First-principles data

V2Nb2O7 (C2/m) was studied in PET-OMat-S (machine-learned potential) (remark: without LO-TO splitting), where its top zone-centre optical mode equals 833 cm⁻¹. V4Mn (I4/m) was studied in MACE-MPA-0 (machine-learned potential) (remark: without LO-TO splitting), where its top zone-centre optical mode equals 307 cm⁻¹. HfZrVN2 (Cm) was studied in MACE-MPA-0 (machine-learned potential) (remark: without LO-TO splitting), where its top zone-centre optical mode equals 572 cm⁻¹. Within PET-MAD-S 1.6 (machine-learned potential), rhombohedral LiBrF₆ (R-3m, rhombohedral) (remark: without LO-TO splitting) is found to have a top zone-centre optical mode of 567 cm⁻¹. CuO2 (R-3m) was studied in LDA (remark: without LO-TO splitting), where its top zone-centre optical mode equals 503 cm⁻¹. Within MACE-MPA-0 (machine-learned potential), monoclinic Ti₂Fe₃Co₂ (Cm, monoclinic) (remark: without LO-TO splitting) is found to have a top zone-centre optical mode of 280 cm⁻¹. Within PET-OMAD-S (machine-learned potential), γ-brass Cu₉In₄ (at 10 GPa) (remark: without LO-TO splitting) is found to have a top zone-centre optical mode of 267 cm⁻¹. monoclinic BaSr₅O₆ (C2/m, monoclinic) was studied in MACE-MPA-0 (machine-learned potential) (remark: without LO-TO splitting), where its top zone-centre optical mode equals 399 cm⁻¹.